| Formula | Space group | Case | Theory | Result |
|---|---|---|---|---|
| AgZnVO4 | I-4 | (100) surface, 7.6 Å film | HISS | E_vac − E_CBM 4.0 eV |
| Ge3 Si1 Ti2 | Pm | - | SG4 | computed band gap 0.0 eV |
| Mg1 Pb4 S2 Se3 | R3m | - | r²SCAN+rVV10 | directional harmonic mean hole mass ⟨1/mh*⟩⁻¹ 0.172 m0 |
| Al1 Rh5 (101) surface | P4/mmm | t_film = 10.6 Å | PET-OMat-S (machine-learned potential) | surface energy σ 2.1 J/m2 |